Simulation summary

When CoCp2 adsorbed on bare θ-TaN(0001), ending in Ta (coverage 1.12 per nm², intact) is calculated with vdW-DF2 (remark: partly dissociated, with a bond stretched by over 18%; the surface is metastable, as it has a lower form), the shortest Co(adsorbate)-Ta(surface) bond length is 2.50 Å.